Computed values

According to r²SCAN+rVV10, a free-standing (001) film of 6 cation layers cut from tetragonal (P42/nmc) Hf0.5Zr0.5O2 (indexed on a 3.6 × 3.6 × 5.2 Å cell, Hf and Zr in alternate planes, with 1 HCl taken up on each face per 26 Å² cell) (remark: not checked against measurements; the film left that phase as it relaxed, and what it became depends on the search) has a layer-averaged bond length for cation layer 1 (layer 1 outermost, both faces averaged) of 2.100 Å, a layer-averaged bond length for cation layer 2 (layer 1 outermost, both faces averaged) of 2.115 Å and a layer-averaged bond length for cation layer 3 (layer 1 outermost, both faces averaged) of 2.116 Å.
At the r²SCAN+rVV10 level, a freestanding (100)-oriented tetragonal HfO2 (P42/nmc) thin film with a thickness of 8 cation layers (indexed on a 3.6 × 3.6 × 5.2 Å cell, bare) (remark: not checked against measurements; the film left that phase as it relaxed, and what it became depends on the search) shows a layer-averaged bond length for cation layer 1 (layer 1 outermost, both faces averaged) of 2.101 Å, a layer-averaged bond length for cation layer 2 (layer 1 outermost, both faces averaged) of 2.125 Å, a layer-averaged bond length for cation layer 3 (layer 1 outermost, both faces averaged) of 2.107 Å and a layer-averaged bond length for cation layer 4 (layer 1 outermost, both faces averaged) of 2.115 Å.
According to r²SCAN+rVV10, a freestanding ZrO2 membrane with (-101) faces and 10 cation layers, derived from the monoclinic P21/c polymorph (bare) (remark: not checked against measurements) has a layer-averaged bond length for cation layer 1 (layer 1 outermost, both faces averaged) of 2.044 Å, a layer-averaged bond length for cation layer 2 (layer 1 outermost, both faces averaged) of 2.140 Å, a layer-averaged bond length for cation layer 3 (layer 1 outermost, both faces averaged) of 2.162 Å, a layer-averaged bond length for cation layer 4 (layer 1 outermost, both faces averaged) of 2.142 Å and a layer-averaged bond length for cation layer 5 (layer 1 outermost, both faces averaged) of 2.143 Å.